| formula | system | functional | remark | result |
|---|---|---|---|---|
| CH3CH2OH* dissociation to CH2CH2OH* + H* on F/Mo(110) with 10.7 F atoms/nm² | lateral cell area: 1.12 nm² | harmonic transition-state theory on rev-vdW-DF2 | this method missed its lab check on clean surfaces' barriers; the layer has a lower arrangement that the search missed; the layer rearranges into a higher form than its reference, and a lower one may exist; any barrier to entering the layer is left out | log10(sr) at 300 °C, with sr the reactive sticking coefficient without blocking by the layer -1.8 |
| [SrF(OH)(H2O)6]⁰(aq) | distorted dodecahedral, singlet | ωB97M-V/SMD//B3LYP-D4 with no outer waters | - | Sr–F Wiberg BO 0.04; WBI(Sr–OH) 0.07; lowest Sr–O(H2O) WBI 0.04; greatest Sr–Ow Wiberg index among the water ligands 0.05 |